Formula, Space group, Theory, 1550 nm reflectivity contrast between light polarizations [points]
Ba4SI3, "R-3m, no. 166", r²SCAN+rVV10, 0
Y4P3S, "R-3m, no. 166", r²SCAN+rVV10, 1